First-principles data

scalar-relativistic PBE0 predicts that an isolated neutral Mn–Zn atom pair (spin treatment: unrestricted, state: lowest found) (remark: unlike r2SCAN's) has a net number of unpaired spins (0.6 Å apart) of 1 and a net number of unpaired spins (1.5 Å apart) of 5.